DFT results

According to DFT (PBEsol), Pb<sub>2</sub>S<sub>2</sub>SeSn (I4/mmm) (under biaxial strain of +1.5% in the (001) plane, other dimensions fixed) has an average nearest-neighbor distance ⟨d<sub>NN</sub>⟩ of 2.936 angstrom, a d<sub>min</sub>(S–first shell) of 2.895 angstrom and a maximum first-shell S–neighbour separation r<sub>max</sub> of 3.001 angstrom. At the DFT (PBEsol) level, ordered Mg<sub>0.5</sub>Zn<sub>0.5</sub>O (P3m1) (uniaxial [0001] strain of +4.5%, laterally clamped) shows an average nearest-neighbor distance ⟨d<sub>NN</sub>⟩ of 1.999 angstrom, a d<sub>min</sub>(O–first shell) of 1.988 angstrom and a maximum first-shell O–neighbour separation r<sub>max</sub> of 2.028 angstrom. At the DFT (PBEsol) level, BeSeTeZn (P3m1) (under biaxial strain of +1.5% in the (0001) plane, other dimensions fixed) shows an average nearest-neighbor distance ⟨d<sub>NN</sub>⟩ of 2.352 angstrom, a d<sub>min</sub>(Be–first shell) of 2.236 angstrom and a maximum first-shell Be–neighbour separation r<sub>max</sub> of 2.465 angstrom. According to DFT (PBEsol), C<sub>2</sub>NTaZr<sub>2</sub> (P3m1) (constrained to the HfZr<sub>2</sub>C<sub>2</sub>N lattice) has an average nearest-neighbor distance ⟨d<sub>NN</sub>⟩ of 2.271 angstrom and a ⟨d⟩ from the Ta site to its 6 NNs of 2.250 angstrom.